Calculated properties

α-cristobalite SiO2(101) with 4.9 single silanols per nm², surface O atom (bonded to Si, and to Ge of the adsorbate; 0.1 Å above the adsorbate-free surface's top heavy atom) beside the adsorbed product of the step O-Ge(OEt)3* + Sb(SiMe3)3 → O-Ge(OEt)2(Sb(SiMe3)2)* + SiMe3(OEt) (earlier: Ge(OEt)4 binds at O-H and loses OEt as EtOH), coverage 0.61 per nm² | r²SCAN+rVV10 (remark: the product may have lower forms) | bond length O-Si 1.61 Å | bond length O-Ge (to the adsorbate) 1.77 Å
OH/H-terminated Si0.5Ge0.5(100) (OH on Si and H on Ge of each dimer, alternating sides along the row), O atom (bonded to Si and Ge of the surface) of reacted RuO4 (split into O2Ru (on Ge and Si), O (on Si) and O (on Ge and Si)), areal coverage of 0.82 per square nanometer | r²SCAN+rVV10 (remark: one random arrangement of the alloy; other products may be lower) | bond length O-Si (to the surface) 1.63 Å | bond length O-Ge (to the surface) 1.81 Å | height above the adsorbate-free surface's top heavy atom -0.9 Å